AlNb₃(AsO₄)₆ [R3]; HSE06; calculated smallest valence-to-conduction band separation at the same k-point: 4.91 eV; calculated band gap in the presence of spin-orbit coupling: 4.86 eV
LaPd₂Cu [R-3m]; r2SCAN; R(450 nm): 46 %; R(550 nm): 52 %; R(633 nm): 54 %; R(650 nm): 53 %
Ba₃In₂O₅Se [P4/mmm]; r2SCAN shifted to the HSE06 gap; real part of the refractive index at 589 nm with the electric field perpendicular to c: 2.19; refractive index for 589 nm light polarised parallel to the c-axis: 2.35
Cu(O₂)F₃ [P2/m]; r2SCAN+rVV10; E_form: -1.13 eV atom⁻¹